Computed values

According to r²SCAN, In3Ir2Nb3 in #189 has an ε_2^inter(3 eV) of 19 and an ε_2^inter(5 eV) of 14.
At the r²SCAN level, CdRh2Sr2 in #71 shows an ε_2^inter(0.5 eV) of 32, an ε_2^inter(0.75 eV) of 23, an ε_2^inter(1 eV) of 19, an ε_2^inter(1.25 eV) of 17, an ε_2^inter(1.5 eV) of 20 and an ε_2^inter(2 eV) of 13.
According to r²SCAN, Au3Pd4Mg2 in #12 has an ε_2^inter(3 eV) of 9.8 and an ε_2^inter(5 eV) of 4.9.
At the r²SCAN level, Ba3Au4Ga2 in C2/m shows an ε_2^inter(0.5 eV) of 79, an ε_2^inter(0.75 eV) of 47, an ε_2^inter(1 eV) of 26, an ε_2^inter(1.25 eV) of 21, an ε_2^inter(1.5 eV) of 16 and an ε_2^inter(2 eV) of 10.
According to r²SCAN, Al8CuY2 in #123 has an ε_2^inter(0.5 eV) of 57, an ε_2^inter(0.75 eV) of 42, an ε_2^inter(1 eV) of 24, an ε_2^inter(1.25 eV) of 19, an ε_2^inter(1.5 eV) of 23 and an ε_2^inter(2 eV) of 26.
At the r²SCAN level, Pt7Sr3B2 in #166 shows an ε_2^inter(3 eV) of 9.7 and an ε_2^inter(5 eV) of 5.8.
According to r²SCAN, AuPd4La2As3 in #115 has an ε_2^inter(3 eV) of 11 and an ε_2^inter(5 eV) of 7.9.
At the r²SCAN level, CuNi2Y2 in #71 shows an ε_2^inter(0.5 eV) of 63, an ε_2^inter(0.75 eV) of 52, an ε_2^inter(1 eV) of 33, an ε_2^inter(1.25 eV) of 28, an ε_2^inter(1.5 eV) of 22 and an ε_2^inter(2 eV) of 21.
At the r²SCAN level, Ni3Fe4 in #191 shows an ε_2^inter(0.5 eV) of 53, an ε_2^inter(0.75 eV) of 33, an ε_2^inter(1 eV) of 29, an ε_2^inter(1.25 eV) of 26, an ε_2^inter(1.5 eV) of 31 and an ε_2^inter(2 eV) of 23.
According to r2SCAN+rVV10, SrPtSb-type PtBaAs has an ε_2^inter(3 eV) of 4.0 and an ε_2^inter(5 eV) of 6.2.
According to r²SCAN, PtNiGe2 in #11 has an ε_2^inter(0.5 eV) of 49, an ε_2^inter(0.75 eV) of 29, an ε_2^inter(1 eV) of 19, an ε_2^inter(1.25 eV) of 21, an ε_2^inter(1.5 eV) of 22 and an ε_2^inter(2 eV) of 20.
According to r²SCAN, Mg2NiRh2PdZn2 in P-4m2 has an ε_2^inter(3 eV) of 9.8 and an ε_2^inter(5 eV) of 6.2.
At the r²SCAN level, AgTa3 in #65 shows an ε_2^inter(0.5 eV) of 67, an ε_2^inter(0.75 eV) of 54, an ε_2^inter(1 eV) of 52, an ε_2^inter(1.25 eV) of 38, an ε_2^inter(1.5 eV) of 32 and an ε_2^inter(2 eV) of 18.
According to r²SCAN, RuMn2Ta3 in #123 has an ε_2^inter(3 eV) of 29 and an ε_2^inter(5 eV) of 17.
According to r²SCAN, ZnPtIrHf in #216 has an ε_2^inter(0.5 eV) of 88, an ε_2^inter(0.75 eV) of 35, an ε_2^inter(1 eV) of 35, an ε_2^inter(1.25 eV) of 19, an ε_2^inter(1.5 eV) of 15 and an ε_2^inter(2 eV) of 11.
According to r²SCAN, Al6Cu3Rh in #58 has an ε_2^inter(0.5 eV) of 60, an ε_2^inter(0.75 eV) of 35, an ε_2^inter(1 eV) of 23, an ε_2^inter(1.25 eV) of 22, an ε_2^inter(1.5 eV) of 21 and an ε_2^inter(2 eV) of 24.
At the r²SCAN level, Ir2Cu in P-3m1 shows an ε_2^inter(0.5 eV) of 81, an ε_2^inter(0.75 eV) of 75, an ε_2^inter(1 eV) of 77, an ε_2^inter(1.25 eV) of 59, an ε_2^inter(1.5 eV) of 44 and an ε_2^inter(2 eV) of 24.
According to r²SCAN, Ga5Ni2Sc4 in #10 has an ε_2^inter(3 eV) of 14 and an ε_2^inter(5 eV) of 9.8.
At the r²SCAN level, In3Zr5Mg in #193 shows an ε_2^inter(0.5 eV) of 29, an ε_2^inter(0.75 eV) of 25, an ε_2^inter(1 eV) of 24, an ε_2^inter(1.25 eV) of 29, an ε_2^inter(1.5 eV) of 23 and an ε_2^inter(2 eV) of 21.
According to r²SCAN, AgPtY2 in #11 has an ε_2^inter(3 eV) of 5.8 and an ε_2^inter(5 eV) of 6.2.
According to r²SCAN, BaPdIn in Pbcm has an ε_2^inter(0.5 eV) of 44, an ε_2^inter(0.75 eV) of 35, an ε_2^inter(1 eV) of 31, an ε_2^inter(1.25 eV) of 28, an ε_2^inter(1.5 eV) of 25 and an ε_2^inter(2 eV) of 15.
At the r²SCAN level, Al3RuHf2 in #166 shows an ε_2^inter(0.5 eV) of 66, an ε_2^inter(0.75 eV) of 54, an ε_2^inter(1 eV) of 44, an ε_2^inter(1.25 eV) of 30, an ε_2^inter(1.5 eV) of 27 and an ε_2^inter(2 eV) of 18.
According to r²SCAN, PdRhMg4Ge2 in #187 has an ε_2^inter(0.5 eV) of 15, an ε_2^inter(0.75 eV) of 25, an ε_2^inter(1 eV) of 17, an ε_2^inter(1.25 eV) of 14, an ε_2^inter(1.5 eV) of 14 and an ε_2^inter(2 eV) of 19.
According to r²SCAN, Hf3IrC in Cmcm has an ε_2^inter(0.5 eV) of 55, an ε_2^inter(0.75 eV) of 48, an ε_2^inter(1 eV) of 32, an ε_2^inter(1.25 eV) of 31, an ε_2^inter(1.5 eV) of 25 and an ε_2^inter(2 eV) of 19.
At the r²SCAN level, AlZn2Cu4Sc in #166 shows an ε_2^inter(3 eV) of 13 and an ε_2^inter(5 eV) of 6.5.
According to r2SCAN+rVV10, Bi2Sc2Ba2S in #139 has an ε_2^inter(0.5 eV) of 26, an ε_2^inter(0.75 eV) of 12, an ε_2^inter(1 eV) of 7.4, an ε_2^inter(1.25 eV) of 5.2, an ε_2^inter(1.5 eV) of 6.3 and an ε_2^inter(2 eV) of 9.7.
According to r²SCAN, Ru2Rh3Pt3 in Immm has an ε_2^inter(3 eV) of 17 and an ε_2^inter(5 eV) of 4.3.
According to r²SCAN, TmRhAl in Pnma has an ε_2^inter(0.5 eV) of 57, an ε_2^inter(0.75 eV) of 41, an ε_2^inter(1 eV) of 36, an ε_2^inter(1.25 eV) of 33, an ε_2^inter(1.5 eV) of 28 and an ε_2^inter(2 eV) of 14.
At the r²SCAN level, La3Ru2Ga3 in C2/m shows an ε_2^inter(3 eV) of 15 and an ε_2^inter(5 eV) of 7.4.
At the r²SCAN level, ZnCu2Fe in #99 shows an ε_2^inter(3 eV) of 13 and an ε_2^inter(5 eV) of 7.2.
At the r2SCAN+rVV10 level, BaMgSb2 in P4/nmm shows an ε_2^inter(0.5 eV) of 6.2, an ε_2^inter(0.75 eV) of 7.7, an ε_2^inter(1 eV) of 2.3, an ε_2^inter(1.25 eV) of 2.0, an ε_2^inter(1.5 eV) of 1.7 and an ε_2^inter(2 eV) of 2.4.
At the r²SCAN level, TiZr5 in #189 shows an ε_2^inter(0.5 eV) of 80, an ε_2^inter(0.75 eV) of 58, an ε_2^inter(1 eV) of 51, an ε_2^inter(1.25 eV) of 42, an ε_2^inter(1.5 eV) of 38 and an ε_2^inter(2 eV) of 28.